Σ7 (111) twist grain boundary in fluorite CoSi2 by r2SCAN -> shortest Co-Co distance 2.76 Å, shortest Co-Si distance 2.19 Å, shortest Si-Si distance 2.25 Å
the Σ19 (331) twin boundary in B20 CoSi by r2SCAN (remark: r2SCAN probably overstates its magnetism; the boundary was relaxed in a higher electronic state) -> shortest Co-Co distance 2.46 Å, shortest Co-Si distance 2.13 Å, shortest Si-Si distance 2.33 Å